First-principles data

r2SCAN gives EuY2S4 (space group Pnma) an atomic volume of 24.3 Å³ per atom.